Calculated properties

Task: estimate the LAK on r²SCAN geometries result for an O atom (bonded to 1 In, 1 Ga and 1 Zn; 3.65 Å from the defect) at an O vacancy holding one H (charge +1; as H on metal; the missing O was bonded to 4 Zn; nearest metals Zn at 1.9 Å, Zn at 2.1 Å, Zn at 2.4 Å, Zn at 2.8 Å and Zn at 2.9 Å) in amorphous indium gallium zinc oxide with an atomic ratio of In:Ga:Zn = 1:1:4 (remark: such values missed their lab check; a learned potential made the glass; the sign means little, as η is near 1).
Answer: quadrupole coupling C_Q of ¹⁷O 3.91 MHz

Task: estimate the LAK on r²SCAN geometries result for an O atom (bonded to 3 In and 1 Ga; 2.92 Å from the defect) at an O vacancy (charge 0; the missing O was bonded to 3 In and 1 Ga; nearest metals Ga at 1.8 Å, In at 2.0 Å, In at 2.3 Å, In at 2.6 Å and Ga at 3.6 Å) in InGaZnO4 in the amorphous phase (remark: such values missed their lab check; a learned potential made the glass; it may ionize in a larger cell).
Answer: quadrupole coupling C_Q of ¹⁷O -2.82 MHz